First-principles data

Calculations on F on N's site next to Li on Ga's site in wurtzite GaN (space group P63mc) (charge 0, Cs symmetry, local vibrational mode: the 6th highest of 6, in a phonon gap) with r²SCAN yield a fractional contribution of the defect's lithium atom to the kinetic energy of the mode of 0.69, a fractional contribution of the defect's fluorine atom to the kinetic energy of the mode of 0.03 and an angle between the c axis and the displacement of the defect Li atom of 68 degrees.

Calculations on Si on C's site next to Ti on Si's site in 4H-SiC (space group P63mc) (4H polytype, charge +3, Cs symmetry, local vibrational mode: the 3rd highest of 6, mostly of atoms other than the defect's Si, in a phonon gap) with r²SCAN (remark: the ground state's spin is unsure) yield a fractional contribution to the mode kinetic energy from a C neighbour 1.88 Å away from the Si of the defect of 0.29, a fraction of the mode's kinetic energy on a nearby C atom (larger contribution of 2 such atoms) of 0.17, a fractional contribution to the mode kinetic energy from a C neighbour 1.87 Å away from the Si of the defect of 0.09, a fractional contribution to the mode kinetic energy from one Si neighbor 2.44 Å from the defect's Si of 0.08, a fractional contribution to the mode kinetic energy from a C neighbour 1.93 Å away from the Si of the defect of 0.05 and a fraction of the mode's kinetic energy on a nearby C atom (smaller contribution of 2 such atoms) of 0.02.

With r²SCAN, we obtain for Ga on As's site next to O on As's site in zinc-blende GaAs (space group F-43m) (charge +1, C1 symmetry, local vibrational mode: the highest of 2) (remark: the ground state's spin is unsure; the cell may be too small) a fractional contribution of the defect's oxygen atom to the kinetic energy of the mode of 0.92, a fractional contribution to the mode kinetic energy from a Ga neighbour 1.98 Å away from the O of the defect of 0.03, a fractional contribution to the mode kinetic energy from a Ga neighbour 1.99 Å away from the O of the defect of 0.03 and an angle between ⟨110⟩ and the displacement of the defect O atom of 20 degrees.

Calculations on F on S's site next to O on S's site in 2H-MoS2 (space group P63/mmc) (2H polytype, at the measured lattice, charge -1, Cs symmetry, local vibrational mode: the 3rd highest of 4) with r²SCAN (remark: may lie within the host's longitudinal optical band) yield a fractional contribution of the defect's oxygen atom to the kinetic energy of the mode of 0.88, a fractional contribution to the mode kinetic energy from a Mo neighbour 1.99 Å away from the O of the defect of 0.03, a fractional contribution of the defect's fluorine atom to the kinetic energy of the mode of 0.03, a fractional contribution to the mode kinetic energy from a Mo neighbour 2.06 Å away from the O of the defect of 0.03, a fractional contribution to the mode kinetic energy from a Mo neighbour 2.07 Å away from the O of the defect of 0.02 and an angle between the c axis and the displacement of the defect O atom of 74 degrees.

With r²SCAN, we obtain for the Si_N-Mg_Si associate in β-silicon nitride (charge -1, C1 symmetry, local vibrational mode: the highest of 6, mostly of atoms other than the defect's Mg) (remark: the structure may be metastable in r2SCAN) a fractional contribution to the kinetic energy of the mode from one nitrogen atom located 1.94 Å from the defect magnesium of 0.73, a fraction of the mode's kinetic energy on a nearby Si atom (larger contribution of 2 such atoms) of 0.09, a fraction of the mode's kinetic energy on a nearby Si atom (smaller contribution of 2 such atoms) of 0.07 and a fractional contribution to the kinetic energy of the mode from one nitrogen atom located 1.92 Å from the defect magnesium of 0.05.

With r²SCAN, we obtain for the P_In-P_In associate in indium phosphide (charge 0, C1 symmetry, local vibrational mode: the 8th highest of 15 found about its light atoms, mostly of atoms other than the defect's P and P, in a phonon gap) (remark: further local modes may be missing) a fractional contribution to the mode kinetic energy from one P neighbor 2.22 Å from the defect's P of 0.61, a fractional contribution to the mode kinetic energy from one P neighbor 2.19 Å from the defect's P of 0.11, a squared amplitude of the normalized mass-weighted eigenvector on an In atom close to the defect of 0.07, a fractional contribution to the mode kinetic energy from one P neighbor 2.29 Å from the defect's P of 0.03 and a mode kinetic-energy fraction on the defect's P with the smaller nearest P-P separation of 0.02.

With r²SCAN, we obtain for O_Ge in germanium (at the measured lattice, charge -1, C2v symmetry, local vibrational mode: the 2nd highest of 2) a fractional contribution of the defect's oxygen atom to the kinetic energy of the mode of 0.35, a fraction of the mode's kinetic energy on a Ge atom 1.83 Å from the defect's O atom (larger fraction of 2 such atoms) of 0.30, a fraction of the mode's kinetic energy on a Ge atom 1.83 Å from the defect's O atom (smaller fraction of 2 such atoms) of 0.30 and an angle between ⟨100⟩ and the displacement of the defect O atom of 2 degrees.

With r²SCAN, we obtain for the C_O-C_O associate in hafnium oxide (space group Pca21) (charge +4, at a 4-fold site of O, C1 symmetry, local vibrational mode: the highest of 4, shared by the defect's C and C) a fraction of the mode's kinetic energy on one of the two C atoms of the defect of 0.56 and a mode kinetic energy fraction on the second of the defect's two C atoms of 0.42.